DFT results

Calculations on the F-Li pair (F(i)–Li(Ga)) in alpha-GaN (charge -2, spin 1/2, about Cs symmetry, nucleus: Ga with 4 N at 1.88 to 1.97 Å, 1.88 Å from the atom with the most spin) with HSE06 (remark: the isotropic part lacks core polarization) yield a ⁶⁹Ga isotropic hyperfine coupling of -101 MHz and a b(⁶⁹Ga) (axial hf term, A∥ = a + 2b) of 2.38 MHz.